Q: What does r2SCAN+rVV10 give for ThPtSn (F-43m)?
A: The density is 11.68 g/cc, the decomposition energy (negative if stable) is -90 meV/atom and the cohesive energy E$_c$ is 6.47 eV/atom.